h-Al2Ti, (100) face, film thickness 7.8 Å | PBE | work function φ: 3.93 eV
AuCd, film, in (11-20) orientation,, thickness of about 8 Å, with substitution of the outermost Cd by Tl | PBE | work function φ: 4.02 eV